First-principles data

Within r²SCAN, a near-interface Si dangling bond backed by three Si, Al2O3 on Si(001) (0.9 Å into the Si from interface 1, the upper (001) face of Si against Al2O3, total charge 0, reaction: Si• + HF → Si-F + H) (remark: one path at one site in one model; the released atom ends up bonded, not free; more than one step, with one saddle converged; not checked against measurements) is found to have a barrier height for the reverse reaction of 0.43 eV.
A freestanding 0.59-nm-thick (001)-oriented thin film of tetragonal NbAs (niobium arsenide) (space group I4_1md) (4 atomic layers, unlike faces with the top one Nb-terminated, with 8.3 F atoms/nm² adsorbed in an ordered layer on the top face, 300 K, current along the more conductive in-plane <100> axis) was studied in PBEsol + non-self-consistent spin-orbit coupling on rescaled r2SCAN geometries (remark: not checked against measurements; functionals differ widely on its moments), where its ballistic Landauer conductance per width equals 5.72 G₀/nm, its area-specific ballistic conductance G_bal/A equals 0.759 ×10¹⁵ S/m², its area-normalized ballistic conductance relative to bulk equals 16.4 and its σ/σ_bulk (same constant τ) equals 13.8.
The H-H pair (H_{i}–H_{i}) in cubic yttria (space group Ia-3) (in its lowest form at each charge) was studied in HSE (remark: the pair may not be bound; not checked against measurements), where its lowest principal value of the elastic dipole tensor for q = +2, EF = E_VBM (positive = expansive) equals 3.4 eV, its median eigenvalue of Pij for q = +2 and EF = Ev (positive = lattice expansion) equals 5.1 eV and its highest principal component of the elastic dipole tensor, P_max (charge state +2, Fermi level at the valence band maximum, positive for expansion of the host) equals 8.3 eV.
An F atom (in C4F6; bonded to C; F-C 1.37 Å; one of 3 alike) of reacted hexafluorobutadiene (turned into C5H3F6 (with CH3 from the slab, on Si)) on CH3-functionalized α-cristobalite SiO2(101) with 4.9 Si–CH3 sites/nm² (coverage 0.61 per nm²) was studied in r2SCAN ΔSCF on r2SCAN+rVV10 geometries (remark: its lab check passed, but had no case like this; other products may be lower), where its F 1s core-electron binding energy (CEBE) from the adsorbate-free substrate's vacuum level on a scale anchored to one measured line equals 692.05 eV.
The V_C–H complex in hexagonal V2AlC (vanadium aluminum carbide) (space group P6_3/mmc) (H next to 6 V, including the vacancy's formation, H taken from H2 gas, removed C referred to the pure element) was studied in r2SCAN+rVV10 on rescaled r2SCAN geometries (remark: not checked against measurements), where its dissolution energy neglecting zero-point vibrations equals 1.74 eV and its solution energy including r2SCAN zero-point energy equals 1.77 eV.
Within r2SCAN ΔSCF on r2SCAN+rVV10 geometries, a Hf atom (bonded to 4 F, and to 2 Cl of the surface) of intact adsorbed HfF4 on Si(100)-(2×1), with one Cl on each dimer atom (coverage 0.85 per nm²) (remark: not checked against measurements; at best metastable, as a reacted form is lower; less sure for a transition metal in a compound) is found to have an initial-state component of the Hf 4f7/2 binding energy shift with respect to Hf coordinated by 4 F atoms in gaseous HfF4 of -0.36 eV.
Within HSE06 on r2SCAN geometries, an O atom (bonded to 2 In and 2 Ga; to 1 In and 2 Ga without the defect; 2.41 Å from the defect) at interstitial H (charge -1; as H on metal; nearest metals Ga at 1.6 Å, Ga at 1.8 Å, Ga at 2.6 Å, Zn at 2.7 Å and Zn at 3.4 Å) in low-density amorphous InGaZnO4 (5.24 g/cm³) (remark: such values missed their lab check; a learned potential made the glass; usually not the lowest form at this charge) is found to have a C_Q(¹⁷O) of -2.01 MHz.
a slab model of the monoclinic ZrO2 (100) surface (P21/c, free-standing, 5 cation layers) (bare) was studied in r2SCAN on r2SCAN+rVV10 geometries (remark: not checked against measurements), where its surface formation energy (mean of both faces) equals 1.95 J m-2, its ΔE vs. bulk monoclinic (P21/c) equals 674.9 meV per cation and its vacuum-level difference ΔE_vac between the two sides (absolute value) equals 0.27 eV.
Within r2SCAN+rVV10, an N atom (bonded to 2 C and Sn; one of 2 alike) of intact adsorbed Sn(NMe2)4 on (110) surface of molybdenum with a 2×1 superstructure of oxygen in threefold hollows at half-monolayer coverage (coverage 0.89 per nm²) is found to have a minimum bond distance r_min(N–C) of 1.44 Å, a maximum bond distance r_max(N–C) of 1.45 Å, a d_N-Sn of 2.05 Å and a vertical distance above the highest heavy atom of the adsorbate-free surface of 3.3 Å.
the reaction Al(CH3CH(CH2)CH3)2(EtCp)* → Al(CH3CH(CH2)CH3)(EtCp)* + CH3CH(CH2)CH3* on Al/Co-terminated CoAl(110) was studied in RPBE//rev-vdW-DF2 (remark: this method puts whole depositions too far uphill; the program warned about an electronic state), where its energy change of the surface reaction, each species adsorbed on its own equals -0.75 eV.
The (211) facet of cubic NaCl (table salt) (space group Fm-3m) (16.0 Å slab, relaxed in the 1×1 cell, cut between atomic planes 1.14 Å apart, with Na and Cl outermost on both sides, for the outermost Cl atom) was studied in r²SCAN, where its z − z_bulk (z along the outward surface normal) equals 0.76 Å, its displacement parallel to the surface from the ideal bulk site equals 2.26 Å, its q_Bader equals -0.87 e and its d_min(Cl-Na) equals 2.604 Å.
Fe incorporated on the Ga sublattice in GaN (gallium(III) nitride) was studied in DD-RSH-CAM (remark: less sure for a partly filled d or f shell; this method missed its lab check), where its (0/-) defect level above the top of the valence band equals 3.43 eV and its (0/-) defect level below the bottom of the conduction band equals 0.21 eV. When GaN (P63mc) is measured, the defect level below the conduction band is 0.58 eV (for Fe, acceptor, Ga site, trap E3, DLTS activation energy) and the defect level below the conduction band is 0.5 eV (for Fe, acceptor-like trap, approximate).
Within r2SCAN + T-matrix, S on C's site in 4H-SiC (space group P63mc) (4H polytype, hexagonal (h) C site, charge +2) (remark: not checked against measurements; the defect's scattering is probably a little low; a weak resonance can come from the cell's size) is found to have a resonant frequency of phonon–defect scattering of 7.4 THz.
the reactant complex of the gas-phase oxidative addition Mo(CH2CHCH2)Cp(CO) + H2O → MoH(CH2CHCH2)Cp(OH)(CO) (singlet) was studied in PW6B95-D3(BJ)//ωB97X-D3(BJ) (remark: not checked against measurements), where its ΔH(298 K) relative to separated reactants equals -72.7 kJ/mol.
Within GGA-PBEsol, Sb on the Si site at the (011) twin boundary in MnP-type NiSi (one solute atom per 0.66 nm²) (remark: not checked against measurements) is found to have a Δ(2γ_int) per solute atom in the Rice-Wang model, solute at its most stable site on either fracture surface (negative = embrittling) of -2.05 eV.
Within PBEsol on rescaled r2SCAN geometries, cleavage fracture on a (111) plane decorated with Li_Al substitutional defects in cubic Al (aluminum) (space group Fm-3m) (3.63 Li per nm² or 1 per 4 primitive cells of the plane, neutral cell, cut between atomic planes 2.30 Å apart) (remark: not checked against measurements) is found to have a relaxed work of separation W_sep (both surfaces combined) of 1.825 J m-2.
the aqueous equilibrium [Ru(C3H3O4)(H2O)4]²⁺ ⇌ [Ru(C3H2O4)(H2O)4]⁺ + H⁺ (ligand, in any protonation state: malonate) was studied in ωB97M-V/C-PCM//B3LYP-D4 with no outer waters and a literature proton hydration energy (remark: the same calculation in ωB97M-V/SMD missed its lab check), where its acid ionization constant (pK_a) at 25 °C equals -8.1.
the gas-phase dissociation CClI → CCl + I was studied in B2GP-PLYP-D3(BJ)//ωB97X-D3(BJ) (remark: not checked against measurements), where its bond strength (BDE, 0 K) equals 1.88 eV.
The reaction [C4H7O]* + Mo(cht)(CO)3 → [C4H7O]Mo(cht)(CO)2* + CO (Mo(cht)(CO)3 = tricarbonyl(cycloheptatriene)molybdenum) at a full inhibitor layer of butanal (bound by butanal → C4H7O* + ½ H2; 5.6 per nm²), less one molecule per cell, on bare TiN(100) (1.78 nm² cell, gas at 10 Pa) was studied in transition-state theory on optB88-vdW//r2SCAN+rVV10 (remark: not checked against measurements; a spectator ligand has slipped on or left its metal; from a constrained structure, not a true saddle; the separated products may be too high; with estimated vibrations), where its log10 of the net rate per site in s⁻¹ at 150 °C, ignoring competing reactions equals -17.6, its log10 of the net rate per site in s⁻¹ at 250 °C, ignoring competing reactions equals -14.4 and its log10 of the net rate per site in s⁻¹ at 350 °C, ignoring competing reactions equals -12.4.
the transition state in the aqueous cleavage of the Si-Si bond of Si(SiH3)2(OH)-SiH3 (a cluster model of silicon) by HCl (3 further explicit waters, etchant at 1 mol/L, its parts already together, direct path with no adduct; at this point: Si-Cl forms, Si-Si breaks and 2 H transfers) was studied in ωB97M-V/SMD//B3LYP-D4, where its Si–Si(leaving group) Wiberg bond index equals 0.10, its IAO atomic charge at the Si centre equals 0.80 e, its IAO charge on the leaving Si equals -0.24 e and its Wiberg bond index of the forming Si–Cl bond equals 0.81.
F2 adsorbed on fluorinated monoclinic HfO2(-111), with 18.3 F per nm² (coverage 0.76 per nm², intact) was studied in r2SCAN+rVV10 (remark: the surface is metastable, as it has a lower form; at best metastable, as a reacted form is lower in r2SCAN+rVV10), where its substrate deformation energy E_def,sub equals 0.01 eV, its energy cost of distorting the adsorbate from its free geometry to its adsorbed geometry equals 0.00 eV, its interaction energy of the strained adsorbate and surface in the distortion/interaction analysis equals -0.23 eV, its nonlocal vdW term of the adsorption energy equals -0.12 eV, its change in vibrational zero-point energy (ZPE) due to adsorption equals 0.02 eV and its highest-frequency harmonic mode of the adsorbate equals 1020 1/cm.
Within harmonic transition-state theory on optB88-vdW//rev-vdW-DF2, the reaction RuOF4* + B* → RuOF3* + BF* on Ru(0001) (remark: the same calculation in rev-vdW-DF2 missed its lab check on barriers; a lower path, on which other bonds change too, may exist) is found to have a log10 of the site-normalized forward rate constant in s⁻¹ at unit coverages, 200 °C of 2.7, a log10 of the site-normalized forward rate constant in s⁻¹ at unit coverages, 300 °C of 4.6, a log10 of the site-normalized forward rate constant in s⁻¹ at unit coverages, 400 °C of 5.9 and a log10(k_rev/s⁻¹) at 300 °C, per site at unit coverages of -11.8.
The reaction C2H5* → H* + C2H4(g) (β-hydride elimination; the group's β H atom goes to a surface As atom that is bonded to its site) at the two atoms of one dimer (As-C2H5 and bare As) on otherwise clean GaAs(001)-c(4×4)β (the dimer is the middle one of its block, 1.28 nm² cell) was studied in rev-vdW-DF2//r2SCAN+rVV10 (remark: not checked against measurements; a higher saddle may lie on the way; a lower path may exist; the saddle covers only part of the step), where its E_act equals 1.86 eV.
Within RPBE on rescaled r2SCAN geometries, a freestanding 0.71-nm-thick (111)-oriented thin film of cubic Al3Sc (scandium trialuminide) (space group Pm-3m) (3 atomic layers, with 3.5 F atoms/nm² adsorbed in an ordered layer on the top face, 300 K, current along [1-21]) (remark: not checked against measurements) is found to have a ballistic conductance per unit width at E − EF = -0.2 eV of 3.30 G₀/nm, a ballistic conductance per unit width at E − EF = -0.1 eV of 2.54 G₀/nm, a ballistic conductance per unit width at E − EF = +0.1 eV of 3.43 G₀/nm and a ballistic conductance per unit width at E − EF = +0.2 eV of 3.64 G₀/nm.
A Zn atom (bonded to 3 O and 1 H; to 4 O without the defect; 1.78 Å from the defect) at an O vacancy holding one H (charge +1; as H on metal; the missing O was bonded to 1 In, 1 Ga and 2 Zn; nearest metals Ga at 1.9 Å, Zn at 2.0 Å, Zn at 2.4 Å, In at 2.8 Å and Zn at 3.6 Å) in amorphous InGaZnO_x (In/Ga/Zn molar ratio 1/3/6) was studied in LAK on r2SCAN geometries (remark: such values missed their lab check; a learned potential made the glass), where its C_Q(⁶⁷Zn) equals -24.3 MHz.
the reaction Ir(MeCp)(chd)(g) + 63/2 N2O(g) → Ir(s) + 12 CO2(g) + 63/2 N2(g) + 15/2 H2O(g) (chd: 1,3-cyclohexadiene) was studied in RPBE//rev-vdW-DF2 (remark: this method missed its lab check, putting depositions too far uphill), where its reaction energy from total electronic energies equals -77.59 eV, its Gibbs reaction energy at 200 °C, all gases at 1 bar each equals -92.34 eV, its Gibbs reaction energy at 300 °C, all gases at 1 bar each equals -95.12 eV and its Gibbs reaction energy at 400 °C, all gases at 1 bar each equals -97.96 eV.
Interstitial W in α-SnO (space group P4/nmm) (with the pure elements as reservoirs) was studied in rev-vdW-DF2 with HSE06 band edges (remark: an unsure finite-size correction; a lower state may be missing; not checked against measurements), where its midgap formation energy equals 3.94 eV and its ground-state defect charge for EF − EV = Eg/2 equals 0.00 e.
An O atom (bonded to 3 In and 1 Zn; 3.04 Å from the defect) at an O vacancy (charge 0; the missing O was bonded to 2 In and 1 Zn; nearest metals In at 1.3 Å, In at 2.2 Å, Zn at 2.8 Å, Ga at 3.2 Å and In at 3.5 Å) in amorphous InGaZnO_x (In/Ga/Zn molar ratio 3/1/1) was studied in LAK on r2SCAN geometries (remark: such values missed their lab check; a learned potential made the glass; includes a lasting rearrangement of the glass), where its C_Q(¹⁷O) equals -2.26 MHz.
Tetraisopropoxohafnium adsorbed on a full inhibitor layer of (dimethylamino)trimethylsilane (bound by SiMe3(NMe2) → SiC5H14N* + ½ H2; 2.0 per nm²) on bare W(110) slab (1.48 nm² cell) was studied in r2SCAN+rVV10, where its shortest distance from the molecule's Hf to an inhibitor's H equals 3.41 Å, its h(Hf) of the precursor above the uppermost heavy atom of the unperturbed layer equals 2.4 Å and its net Bader charge of the adsorbed molecule equals -0.02 e.
A surface Ru atom (bonded to H, 6 Al and 4 Ru; 0.1 Å above the adsorbate-free surface's top heavy atom; one of 2 alike) beside reacted BuSH (split into C4H9S (on Ru) and H (on Ru)) on bare RuAl(110) (coverage 1.00 per nm²) was studied in PBEsol ΔSCF on r2SCAN+rVV10 geometries (remark: its lab check passed, but had no case like this; its calibration, in a metal, may not carry over; other products may be lower), where its Ru 3d5/2 binding energy (referenced to the Fermi level, calibrated to one measured line) equals 278.62 eV.
A Ga atom (neighbours O at 1.86, 1.92, 1.94, 1.98 and 2.04 Å; nearest metal In at 3.07 Å; 2.44 Å from the defect) at interstitial H (charge +1; as a hydroxyl; nearest metals Ga at 2.4 Å, In at 2.5 Å, Ga at 2.5 Å, In at 2.5 Å and In at 2.6 Å) in amorphous In-Ga-O with In:Ga = 3:1 was studied in r2SCAN ΔSCF (remark: not checked against measurements; a learned potential made the glass; the structure isn't a minimum in HSE06; without the cell's charged background, about 0.2 eV higher per unit of positive charge), where its ΔBE(Ga 2p) relative to the Ga mean in the defect-free film equals 0.40 eV.
Within RPBE on r2SCAN+rVV10 geometries, one Hf atom on free-standing monolayer 1H-MoSe2 with one Se vacancy in the upper face (remark: not checked against measurements; from below, a trap on the path costs more to leave; the highest hop lies on one face, not in the crossing; assumes that the spin changes freely; leaving the opening costs more) is found to have an activation energy for passing through the sheet from above, starting from the landing site of 4.07 eV.